| compound | space group | method | result |
|---|---|---|---|
| B2 RuSc | - | r2SCAN | phonon cutoff frequency 304 1/cm; average phonon frequency 175 1/cm; Debye temperature from the mean lattice vibrational frequency 335 K; largest gap in the phonon spectrum 0 1/cm; zero-point energy 32.5 meV per atom; isochoric specific heat capacity (298 K) 0.320 kJ/(kg K) |
| orthorhombic ZrCuKS3 | No. 63 | r2SCAN | phonon cutoff frequency 341 1/cm; average phonon frequency 188 1/cm; Debye temperature from the mean lattice vibrational frequency 360 K; largest gap in the phonon spectrum 0 1/cm; zero-point energy 34.9 meV per atom; isochoric specific heat capacity (298 K) 0.476 kJ/(kg K) |
| orthorhombic Al2Ca3N4 | No. 52 | r2SCAN | phonon cutoff frequency 797 1/cm; highest zone-centre LO frequency 797 1/cm; average phonon frequency 379 1/cm; Debye temperature from the mean lattice vibrational frequency 727 K; largest gap in the phonon spectrum 0 1/cm; zero-point energy 70.5 meV per atom |
| orthorhombic Na2DyWO8P | No. 73 | r2SCAN | phonon cutoff frequency 1153 1/cm |